Simulation summary

compound & symmetry & case & method & result \\
\hline
GaB5P6 & P3m1 & phosphorus-site oxygen (site 2 of 6), 16.7% O & hybrid DFT (HSE06) & density of states N(E) averaged over approximately EF ± 0.4 eV 0.106 states/eV per atom \\
Cu7Pt3 & P-1 & - & DFT (PBEsol) & density of states N(E) averaged over approximately EF ± 0.4 eV 0.497 states/eV per atom \\
GaY2Si2 & P4/mbm & neutral hydrogen interstitial, 30-atom cell & mBEEF & density of states N(E) averaged over approximately EF ± 0.4 eV 0.347 states/eV per atom \\
Al2NbTi & P4/mmm & niobium-site tantalum, 1 in 8 & rev-vdW-DF2 & density of states N(E) averaged over approximately EF ± 0.4 eV 0.630 states/eV per atom \\
Pd3Se2 & R32 & neutral Se vacancy, 45-atom cell & HISS & density of states N(E) averaged over approximately EF ± 0.4 eV 0.338 states/eV per atom \\
GaNbZr & I4/mmm & gallium-site cadmium, 1 in 10 & BEEF-vdW & density of states N(E) averaged over approximately EF ± 0.4 eV 0.819 states/eV per atom \\
Rh2Co3Ni & C2/m & - & DFT (PBEsol) & density of states N(E) averaged over approximately EF ± 0.4 eV 1.367 states/eV per atom; spin polarization near the Fermi level -20.82 %; Hill-averaged shear modulus GH 120.8 GPa; Hill-averaged Young's modulus 309.9 GPa; largest atomic spin magnetic moment 1.816 Bohr magnetons; Hill-averaged Poisson ratio 0.283 \\
Zn3AgTi12 & P4/mmm & zinc-site gold (site 2 of 2), 1 in 6 & DFT (r2SCAN) & density of states N(E) averaged over approximately EF ± 0.4 eV 1.252 states/eV per atom \\
BaGaSnSb3 & P21/m & - & MS-B86bl & density of states N(E) averaged over approximately EF ± 0.4 eV 0.226 states/eV per atom \\
NiPtSe4 & P1 & - & r2SCAN+rVV10 & density of states N(E) averaged over approximately EF ± 0.4 eV 0.372 states/eV per atom \\
ZnCuTi6 & P4/mmm & - & BEEF-vdW & density of states N(E) averaged over approximately EF ± 0.4 eV 1.401 states/eV per atom \\
Au4MgBa2Ge3 & P-4m2 & - & hybrid DFT (HSE06) & density of states N(E) averaged over approximately EF ± 0.4 eV 0.358 states/eV per atom \\
Pd6TaHf & P6_3/mmc & - & r2SCAN+D3(BJ) & density of states N(E) averaged over approximately EF ± 0.4 eV 0.305 states/eV per atom \\
IrMoZrHf & F-43m & neutral hafnium-on-iridium antisite defect, 32-atom cell & hybrid DFT (HSE06) & density of states N(E) averaged over approximately EF ± 0.4 eV 0.457 states/eV per atom \\
Al3V2 & C2/m & neutral vanadium monovacancy, 30-atom cell & DFT (PBEsol) & density of states N(E) averaged over approximately EF ± 0.4 eV 0.589 states/eV per atom \\
MnInCu2Se4 & I-42m & indium-site zinc, 1 in 4 & DFT (PBEsol) & density of states N(E) averaged over approximately EF ± 0.4 eV 0.353 states/eV per atom; spin polarization near the Fermi level 72.11 %; total spin moment per cell 15 Bohr magnetons; largest atomic spin magnetic moment 3.754 Bohr magnetons \\